r²SCAN+rVV10 predicts that La2Bi7O14 (space group P1) has a gap slope with pressure of -13.2 meV/GPa, a computed gap slope with log volume of 0.52 eV, a computed least direct gap slope with log volume of 0.83 eV and a hydrostatic bulk modulus of 39.6 GPa.

r2SCAN predicts that MgCdS<sub>2</sub> (space group #122) has a gap slope with pressure of 60.4 meV/GPa, a computed gap slope with log volume of -3.63 eV, a computed least direct gap slope with log volume of -3.63 eV and a hydrostatic bulk modulus of 60.1 GPa.

r²SCAN+U gives Ca2LaMoO6 (space group P-1) a gap slope with pressure of -7.1 meV/GPa, a computed gap slope with log volume of 0.85 eV, a computed least direct gap slope with log volume of 1.22 eV, a log moment slope with log volume of 0.32 and a hydrostatic bulk modulus of 119 GPa.

r²SCAN+U predicts that Li2CoW2O8 (space group P-1) has a gap slope with pressure of -20.8 meV/GPa, a computed gap slope with log volume of 2.46 eV, a computed least direct gap slope with log volume of 2.46 eV, a log moment slope with log volume of 0.03 and a hydrostatic bulk modulus of 118 GPa.

r2SCAN gives monazite-type praseodymium vanadate (remark: 4f levels left out) a gap slope with pressure of 8.3 meV/GPa, a computed gap slope with log volume of -0.92 eV, a computed least direct gap slope with log volume of -1.45 eV and a hydrostatic bulk modulus of 111 GPa.

r2SCAN gives Na2Ca3Si6O16 (space group P-1) a gap slope with pressure of 24.1 meV/GPa, a computed gap slope with log volume of -1.71 eV, a computed least direct gap slope with log volume of -2.67 eV and a hydrostatic bulk modulus of 71.1 GPa.

r2SCAN gives trigonal RbK2LuV2O8 (space group P-3m1, no. 164) a gap slope with pressure of 6.3 meV/GPa, a computed gap slope with log volume of -0.33 eV, a computed least direct gap slope with log volume of 0.18 eV and a hydrostatic bulk modulus of 52.1 GPa.

r2SCAN gives CaMgGe (space group P-62m) a gap slope with pressure of 7.3 meV/GPa, a computed gap slope with log volume of -0.37 eV, a computed least direct gap slope with log volume of -0.37 eV and a hydrostatic bulk modulus of 51.3 GPa.

r2SCAN gives LiNb<sub>3</sub>O<sub>8</sub> (lithium triniobate) (space group #63) a gap slope with pressure of 19.2 meV/GPa, a computed gap slope with log volume of -2.01 eV, a computed least direct gap slope with log volume of -1.04 eV and a hydrostatic bulk modulus of 104 GPa.

r2SCAN predicts that K<sub>3</sub>Gd(BO<sub>3</sub>)<sub>2</sub> (space group #58) has a gap slope with pressure of 79.7 meV/GPa, a computed gap slope with log volume of -5.15 eV, a computed least direct gap slope with log volume of -5.15 eV, a log moment slope with log volume of 0.01 and a hydrostatic bulk modulus of 64.7 GPa.

r2SCAN predicts that LaPtSbO6 (space group P312) has a gap slope with pressure of 16.9 meV/GPa, a computed gap slope with log volume of -2.45 eV, a computed least direct gap slope with log volume of -2.39 eV and a hydrostatic bulk modulus of 145 GPa.

r2SCAN gives Sr4BiO7 (space group P21) a gap slope with pressure of 1.6 meV/GPa, a computed gap slope with log volume of -0.14 eV, a computed least direct gap slope with log volume of -0.14 eV, a log moment slope with log volume of 0.05 and a hydrostatic bulk modulus of 84.8 GPa.